Computed values

Task: estimate the r2SCAN on HSE06 geometries result for Ba on Hf's site next to N on O's site in monoclinic HfO2 (P21/c) (charge +2, spin 1/2, on the O site with 3 Hf at a mean 2.08 Å, about C1 symmetry, nucleus: Hf with 7 O at 2.06 to 2.23 Å and 1 N at 2.67 Å, 2.67 Å from the atom with the most spin) (remark: the isotropic part lacks core polarization).
Answer: isotropic hyperfine coupling constant of ¹⁷⁷Hf 10.5 MHz and ¹⁷⁷Hf anisotropic hyperfine parameter b (A∥ = a + 2b) 2.10 MHz